Calculated properties

The reaction Si-N + HCl → Si-Cl + H-N of one molecule with one Si-N bond in amorphous Si4O5N2 (at one 1.73 Å bond picked as typical, with the attacked Si bonded to 2 O and 2 N, and the leaving N to 3 Si at angles of 123° and 125° to the bond) was studied in r2SCAN on r2SCAN+rVV10 geometries (remark: not checked against measurements; a learned potential made the glass), where its ΔE(free molecule + empty glass → pre-reaction complex) equals 0.74 eV.
An H atom (of a hydroxyl; nearest O at 0.994 and 1.72 Å; its O has In at 2.15 Å (which has 6 O), In at 2.17 Å (5 O), In at 2.40 Å (6 O)) at interstitial H (charge +1; as a hydroxyl; nearest metals In at 2.6 Å, Ga at 2.6 Å, In at 2.7 Å, In at 3.1 Å and In at 3.2 Å) in amorphous In-Ga-Zn-O (In:Ga:Zn = 2:1:3) was studied in DFT-r2SCAN (remark: such values missed their lab check, which had only other elements; a learned potential made the glass; includes a lasting rearrangement of the glass), where its ²H quadrupole coupling constant C_Q equals 0.206 MHz and its EFG asymmetry parameter η equals 0.06.
Within r2SCAN+rVV10, germanium and cerium co-doped Hf0.5Zr0.5O2, monoclinic P21/c polymorph, 6.25% and 6.25% of cation sites respectively (zero stress, one Hf14Zr14Ge2Ce2O64 special quasirandom structure (SQS)) is found to have a mass density of 7.741 g/cc and an effective frequency of the polar phonons of 330 cm⁻¹.
Within PBEsol ΔSCF on HSE06 geometries, an Al atom (bonded to 4 O at 1.70 to 1.83 Å; 2.5 Å from the defect's centre; 4.5 Å into the amorphous Al2O3 from the interface at the Ga face (0001) of Al0.25Ga0.75N) at interstitial H (charge -1; 3.4 Å into the amorphous Al2O3 from the interface at the Ga face (0001) of Al0.25Ga0.75N) in a stack of Al2O3 on Al0.25Ga0.75N(0001) (remark: atoms' shifts narrowly missed their lab check; one small model of the interface; the glass has partly ordered; the frozen core made Al's shifts 12% off in test molecules; includes this model's interface dipole) is found to have an Al 2p XPS chemical shift relative to the average binding energy inside defect-free Al0.25Ga0.75N of 0.42 eV, an initial-state term of the Al 2p XPS chemical shift, measured from the mean peak position within the Al0.25Ga0.75N layer of the defect-free model of -0.30 eV and a total Al 2p BE shift minus its initial-state part (ref. mean line inside defect-free Al0.25Ga0.75N) of 0.72 eV.
A complex of a Mg-for-Hf substitution and the H interstitial in m-hafnia (spin-polarized, total moment 1 μB at charge state 0 and 0 μB at charge state -1) was studied in DFT-HSE06 (remark: one charge is never the lowest (negative U); from an extrapolated curve; such barriers missed their lab check, and real ones can be far lower), where its Marcus barrier height for electron trapping at the defect with charge 0 equals 2.12 eV.
Within r2SCAN+rVV10, polar orthorhombic (Pca21) ZrO2 with Al on 12.5% of the cation sites and compensating vacancies on 3.12% of the O sites, with the dopants clustered on neighbouring sites (stress-free, Zr28Al4O62 cell, uniform polarization reversal with the polar and spacer layers swapping roles) (remark: not checked against measurements) is found to have a ferroelectric switching barrier of 32.9 meV per formula unit, an energy offset of the reversed-polarization state from the starting state, without dopant migration of 27.3 meV per formula unit and a spontaneous polarisation along c, taken as half the switched charge of 42.1 μC/cm2.
A recoiling Sb atom in Sb2Te3 (tetradymite structure, bonded to 6 Te, 140-atom cell at 0 K, at r2SCAN+rVV10's lattice, kicked along [-1 0.13 0.87 0.07], 18° from pointing at a bonded neighbour, on a line that passes 0.9 Å from the Te atom 2.8 Å ahead, one trajectory after a recoil of 32.6 eV) was studied in r2SCAN molecular dynamics, where its kinetic energy of the primary knock-on atom at 7.58 fs equals 31.59 eV, its kinetic energy of the primary knock-on atom at 10.78 fs equals 29.97 eV, its kinetic energy of the primary knock-on atom at 15.81 fs equals 24.51 eV, its kinetic energy of the primary knock-on atom at 23.96 fs equals 11.62 eV, its kinetic energy of the primary knock-on atom at 33.9 fs equals 8.10 eV and its kinetic energy of the primary knock-on atom at 50.28 fs equals 6.06 eV.
Within DFT-HSE06, a Te-for-O substitution in corundum (aluminum oxide) (N↑ − N↓ equivalent to 1 μB at q = +3 and 0 μB at q = +2, higher-lying local minimum at q = +3) (remark: one charge is never the lowest (negative U); such energies were too low in their lab check) is found to have a vertical emission energy for radiative electron capture at charge state +3 of 4.60 eV, a vertical photoionization energy for electron emission from charge state +2 of 7.24 eV, a vertical luminescence energy for valence-band hole capture, initial defect charge +2 of 0.87 eV and a vertical optical transition energy for hole ionization at q = +3 of 3.51 eV.
the reaction Ir(hfac)(CO)2(g) → 5/6 IrF6(s) + 1/6 Ir(s) + 5 C(s) + 2 CO2(g) + HF(g) (hfac: hexafluoroacetylacetonate) was studied in r2SCAN+rVV10//rev-vdW-DF2 (remark: this method missed its lab check, putting depositions too far uphill), where its E_elec(products) − E_elec(reactants) equals -0.62 eV, its reaction free energy at 200 °C with each gas at 1 bar equals -1.82 eV, its reaction free energy at 300 °C with each gas at 1 bar equals -2.05 eV and its reaction free energy at 400 °C with each gas at 1 bar equals -2.28 eV.
ZnO (space group P63mc) doped with 1.2×10²¹ cm⁻³ As (2.78% of the Zn sublattice) (neutral dopant superlattice, lattice fixed at the undoped r2SCAN value, Cs site, without SOC) was studied in TASK on r2SCAN geometries (remark: not checked against measurements; another form is close in energy, and other methods may prefer it), where its change in VBM energy due to doping, with the host atom cores as reference equals 0.006 eV, its spectral weight retained by the valence band edge equals 81 %, its projection of the VBM state onto As equals 0.1 %, its EC(doped) − EC(undoped) with the host cores aligned equals 0.167 eV, its Bloch character retained by the conduction band edge equals 85 % and its As character of the CBM equals 4.1 %.
The reaction O-Ti(NMe2)3* + H2O → O-Ti(NMe2)2(OH)* + HNMe2 (co-reactant's ligand exchange; following O-H* + Ti(NMe2)4 → O-Ti(NMe2)3* + HNMe2; the grafted Ti is bonded to one O and one OH of the surface) on hydroxylated hexagonal La2O3(0001) with a surface OH concentration of 10.0 × 10¹⁴ cm⁻² (surface supercell of 1.20 nm²) was studied in rev-vdW-DF2//r2SCAN+rVV10 (remark: r2SCAN+rVV10 missed its lab check on barriers; the barrier may be largely the molecule's release from another site), where its Ea,fwd, largest local-minimum-to-saddle rise equals 0.09 eV, its ETS relative to separated reactants equals -0.50 eV, its backward barrier from the adsorbed products equals 0.13 eV and its maximum uphill energy along the full pathway through desorption, from any state to any later one equals 0.14 eV.
Within DFT-HSE06, a Mn-for-Ti substitution in antiferrodistortive STO (charge -1, spin 2, about C1 symmetry, nucleus: O with 1 Ti at 1.93 Å, 1 Mn at 1.94 Å and 4 Sr at 2.71 to 2.79 Å, 1.94 Å from the atom with the most spin) (remark: some of the distortion may be the host's own) is found to have an isotropic ¹⁷O HFCC of 0.27 MHz, a ¹⁷O anisotropic HFCC A_aniso (A∥ = A_iso + 2A_aniso) of 1.34 MHz, a quadrupolar coupling constant χ of oxygen-17 of -3.07 MHz, an EFG asymmetry parameter η of 0.11, a spin density integrated over the atom's Voronoi cell of 0.016 electrons and a s contribution to the site's PAW-sphere spin magnetisation of -0.001 electrons.